Compound	Method	Breaking F-H bond distance at the TS [angstrom]	Absolute value of the transition-state imaginary frequency, frozen slab [cm^-1]	net charge on the adsorbate at the saddle point (Bader partitioning) [e]	ZPE difference between transition state and initial state [eV]
the reaction HF* → F* + H* on Al/Cu-terminated θ-CuAl2(101)	rev-vdW-DF2	1.13	421	-0.43	-0.13